Simulation summary

Ba3HfSn2O9 [No. 164], absolute temperature 300 K by r²SCAN => κ_ph ∥ a 7.3 W m⁻¹ K⁻¹, lattice thermal conductivity along the b axis 7.3 W m⁻¹ K⁻¹, lattice thermal conductivity κ_l in the c direction 7.0 W m⁻¹ K⁻¹
Mg3WN3 [No. 63] by r²SCAN => F_vib including zero-point energy at 50 K 70 meV per atom, F_vib including zero-point energy at 100 K 69 meV per atom, F_vib including zero-point energy at 200 K 62 meV per atom, F_vib including zero-point energy at 298 K 47 meV per atom, F_vib including zero-point energy at 600 K -31 meV per atom, F_vib including zero-point energy at 1000 K -191 meV per atom